First-principles data

compound	symmetry	system	functional	remark	result	observed
CaMgSn	P63mc	-	PBEsol+SOC	-	density of states within about 0.2 eV of the Fermi level 0.149 states/eV per atom	-
Cr$_3$Si	Pm$\bar{3}$n	(111) plane strained biaxially by -3%	HSE06 hybrid DFT	-	density of states within about 0.2 eV of the Fermi level 0.483 states/eV per atom; energy relative to the unstrained cell 35.64 meV/atom; mean in-plane stress, positive in tension -18.14 GPa	-
Ge2STeSe2	No. 8	keeping the Si2STeSe2 lattice	r²SCAN+D3(BJ)	-	mean distance to the nearest neighbour 2.330 Å; mean distance from the Ge site to its 4 nearest neighbours 2.379 Å	-
HfZrS$_3$Te	P3m1	-	optB88-vdW	-	volume 24.6 Å³ per atom	-
Rb$_2$MgZnSTe$_2$	Cm	in the K$_2$MgZnSTe$_2$ lattice	DFT (PBEsol)	without LO-TO splitting	highest zone-center phonon frequency 397 cm⁻¹	-
Cd$_2$Sn$_2$SeTe$_3$	R3m	in the Pb$_2$Sn$_2$SeTe$_3$ lattice	r2SCAN meta-GGA	doubtful: the cells may differ in a second way, such as a distortion that only some of them made, so their differences needn't come from the stated change	calculated band gap 0.19 eV	-
ordered Cd$_{0.5}$Hg$_{0.5}$S	Cm	in the MgHgS$_2$ lattice	N12	-	calculated band gap 0.67 eV	-
Au$_2$HPS$_4$	P1	(001) plane strained biaxially by +2%	r2SCAN meta-GGA	-	static dielectric constant 5.3	-
Li3RhO4	Cmmm	-1% biaxial strain in the (010) plane	r2SCAN meta-GGA	-	net magnetic moment 0.00 μB per atom	-
ordered Ge$_{0.2}$Si$_{0.8}$	Imma	-	r2SCAN meta-GGA	-	volume 20.6 Å³ per atom	-
ordered AlP$_{0.5}$As$_{0.5}$	R$\bar{3}$m	(0001) plane strained biaxially by +0.8%	r2SCAN meta-GGA	-	strain normal to the (0001) plane -0.657 %	-
Pt$_5$ZnSe	P4/mmm	-	HSE06 hybrid DFT	-	formation energy -0.31 eV per atom	-
Ba$_4$Au$_2$AsP	P2/m	-	PET-MAD-S 1.6+D3(BJ) (machine-learned potential)	-	bulk modulus 32 GPa	-
InAu$_2$Sb	R$\bar{3}$m	-	optB86b-vdW	-	density of states within about 0.2 eV of the Fermi level 0.451 states/eV per atom; mean Fermi velocity 10.74 10⁵ m/s	-
NaLuBi2O6	R3	-	DFT (PBEsol)	doubtful	mean electronic relative permittivity 7.122; long-wavelength refractive index (mean over directions) 2.669	-
diamond (C)	-	[110], [001] shear strain component = +3%	HSE06 hybrid DFT	-	calculated band gap 5.27 eV	unstrained C (diamond, Fd-3m): band gap = 5.3 eV (0 K)